First-principles data

[rev-vdW-DF2] Br-transfer step from adsorbed W(C₂H₄)Br to the W(110) surface, W(C₂H₄)Br* → W(C₂H₄)* + Br* (remark: this method missed its lab check): activation energy from the adsorbed reactant = 0.47 eV
[HISS] 4H-silicon carbide, beryllium-on-carbon substitution, quasi-cubic C site, spin moment 3 μB in charge state +1 and 2 μB in charge state 0 (remark: one charge is never the lowest (negative U); the same atoms are lower as another defect; the spin is unsure): configuration-coordinate difference ΔQ between the q = +1 and q = 0 equilibrium geometries = 0.97 amu^½ Å, max. atomic displacement, +1/0 = 0.11 angstrom